Calculated properties

Within GGA-PBE, the (110) surface of HfTiGe2Si2 [F222] (6.5 Å film) is found to have a specific surface energy of 1.5 J/m2.
The (010) surface plane of ordered Hf0.5Zr0.5O2 [P2_1/m] (film thickness 7.1 Å) was studied in LAK (remark: doubtful: it includes the strain energy of another functional's geometry), where its specific surface energy equals 1.3 J/m2.
The (001) surface of CrB-type ScSi [Cmcm] (9.1 Å film) was studied in PET-OMAD-S (machine-learned potential), where its specific surface energy equals 1.6 J/m2.
Within GGA-PBE, the (110) surface plane of HfTaC2 [P4/mmm] (film thickness 9.1 Å) is found to have a specific surface energy of 1.5 J/m2.
Within MACE-MPA-0 (machine-learned potential), the (10-11) surface plane of Cu2Al3 [R-3m] (film thickness 9.8 Å) is found to have a specific surface energy of 1.0 J/m2.
Within GGA-PBE, the (010) surface plane of ordered NiGe0.5Si0.5 [P2_1/m] (film thickness 5.1 Å) is found to have a specific surface energy of 1.5 J/m2.
The (001) surface plane of CoPtNi [P2/m] (film thickness 12.8 Å) was studied in GGA-PBE, where its specific surface energy equals 1.4 J/m2.
Within GGA-PBEsol, the (100) surface plane of TiGeSb [P4/nmm] (film thickness 7.4 Å) is found to have a specific surface energy of 1.4 J/m2.
Within GGA-PBE, the (11-20) surface plane of ordered Mg0.5Zn0.5O [R-3m] (film thickness 7.6 Å) is found to have a specific surface energy of 1.7 J/m2.
Within GGA-PBE, the (110) surface plane of HfNbC2 [P4/mmm] (film thickness 6.9 Å) is found to have a specific surface energy of 1.5 J/m2.
The (110) surface plane of CoNi4Al5 [P4/m] (film thickness 9.1 Å) was studied in GGA-PBE, where its specific surface energy equals 2.1 J/m2.
Within GGA-PBE, the (11-20) surface plane of GaAlAsSb [R3m] (film thickness 4.2 Å) is found to have a specific surface energy of 0.4 J/m2.
The (010) surface plane of NbW2Mo3 [Amm2] (film thickness 6.8 Å) was studied in MACE-MPA-0 (machine-learned potential), where its specific surface energy equals 3.0 J/m2.
Within PET-MAD-S 1.6 (machine-learned potential), the (11-20) surface plane of Ga2AlP3 [P3m1] (film thickness 3.8 Å) is found to have a specific surface energy of 0.7 J/m2.
Within GGA-PBEsol, the (10-10) surface of AuCuSn2 [P-3m1] (14.7 Å film) is found to have a specific surface energy of 0.8 J/m2.
Within PBE+D2, the (001) surface of RuO2 [P42/mnm] (6.2 Å film) (remark: doubtful: it includes the strain energy of another functional's geometry) is found to have a specific surface energy of 2.2 J/m2.